First-principles data

CdHg3Zn3Te7 [R3m], neutral antisite mercury on the zinc sublattice (Hg_{Zn}) (site 3 of 3), 42 atoms per supercell by CAM-B3LYP → theoretical widest gap in the density of states around E_F 2.926 eV, theoretical E_LUMO − E_HOMO 2.926 eV
TiCoGe [Pnma] by r2SCAN → cell volume per atom 13.6 Å³ per atom